Computed values

## W2Si in Fddd, (010) surface, 4.2 Å film
HISS results
theoretical band gap: 0.0 eV

## CsCuSe in Cmcm
DFT (PBEsol) results
formation enthalpy: -0.7 eV/atom

## CoPdAs6 in C2/m, (100) surface, 8.4 Å film
SG4 results
work function: 4.5 eV

## Ti9Zn3C2N in #164
r2SCAN+D3(BJ) results
average DOS within approximately ±0.4 eV of the Fermi level: 0.588 states/eV per atom
Ti3ZnN–Ti3ZnC mixing energy (Pm-3m endmembers as reference): -1.994 meV/atom

## Sc4RhPd2Ga in R-3m, (10-10) surface, 6.7 Å film
DFT (PBEsol) results
γ_surf: 1.6 J m-2

## hafnium platinum silicide (HfPt2Si2) in #139
HSE06 hybrid DFT results
remark: doubtful: it includes the strain energy of another functional's geometry
formation enthalpy: -0.9 eV/atom

## Ag3Cu intermetallic, film, in (0001) orientation,, about 9 Å thick
HSE06 hybrid DFT results
remark: doubtful
work function: 4.4 eV

## Nb2Pd intermetallic in #140, (101) facet, 9.9 Å film
r2SCAN meta-GGA results
average DOS within approximately ±0.2 eV of the Fermi level: 1.131 states/eV per atom

## HfCuAl2 intermetallic in #123, substitutional Ti impurity at the Hf site (TiHf), 1 in 8
r2SCAN+D3(BJ) results
energy of substitution: 0.0 eV

## Sn4Sb3Te in #65, neutral Sn vacancy (VSn) (next to 5 Sb and 1 Te), 32-atom cell, from the pure elements
HSE06 hybrid DFT results
remark: doubtful: it includes the strain energy of another functional's geometry
E_f: 1.0 eV

## La2NiAgZn intermetallic in #11
PET-OMat-S (machine-learned potential) results
formation enthalpy: -0.3 eV/atom

## CoC4N2H8O4 in #12, two-dimensional structure, 2 layers
r2SCAN+D3(BJ) results
IP: 5.0 eV

## Au4In intermetallic in #12, neutral Au antisite on the In site (AuIn), 30-atom cell, Au-rich
HSE06 hybrid DFT results
remark: doubtful: it includes the strain energy of another functional's geometry
E_f: 0.0 eV

## Bi2Sb2Se3Te3, neutral Bi antisite on the Te site (BiTe) (3-fold site) in a sheet, 20-atom cell
r2SCAN meta-GGA results
net μ_spin per cell: 1 Bohr magnetons
largest on-site spin moment: 0.229 Bohr magnetons

## strontium gold antimonide (Sr2Au2Sb) in #127
HSEsol+SOC results
theoretical band gap: 0.0 eV

## InGa2AlO6 in R-3, neutral O interstitial, 40-atom cell, from the pure elements
r2SCAN meta-GGA results
remark: doubtful: the cells may differ in a second way, such as a distortion that only some of them made, so their differences needn't come from the stated change
E_f: 1.8 eV

## VPt3 intermetallic in #221, substitutional Ta impurity at the Pt site (Ta_Pt), 1 in 24
MS1 results
remark: doubtful: it includes the strain energy of another functional's geometry
energy of substitution: -1.0 eV

## indium selenide (In3Se4) in #12, (110) facet, 11.4 Å film
r2SCAN meta-GGA results
work function: 4.6 eV

## calcium zinc oxide (Ca2ZnO3) in #36, (100) facet, 11.2 Å film
HSE12s results
remark: doubtful: it includes the strain energy of another functional's geometry
γ_surf: 0.9 J m-2

## BaAl2Ga2O7 in P63/m
HSE06 hybrid DFT results
elastic stiffness c44: 76.24 GPa
BaGa4O7–BaAl4O7 mixing energy (P63/m endmembers as reference): 18.71 meV/atom
ν_VRH: 0.287
longitudinal acoustic velocity (polycrystalline average): 7.277 km/s
transverse acoustic velocity vT in polycrystalline form: 3.979 km/s
Debye temperature ΘD from the average sound velocity: 573.7 K

## SrH4N2 in I41/amd, (110) surface, 5.8 Å film
HSE06 hybrid DFT results
γ_surf: 0.3 J m-2

## AlInB4N2Sb4 in Cm
DFT-LDA results
theoretical band gap: 0.0 eV

## pyrite PtN2, substitutional Ni impurity at the N site (NiN), 1 in 16
rVV10 results
remark: doubtful: it includes the strain energy of another functional's geometry
energy of substitution: 3.4 eV

## lithium copper chloride (Li4CuCl5) in #160
DFT (PBEsol) results
isotropic shear modulus μ (Hill approximation): 8.77 GPa
polycrystalline Young's modulus (Hill): 24.03 GPa
elastic stiffness c11: 47.72 GPa
elastic stiffness c12: 26.51 GPa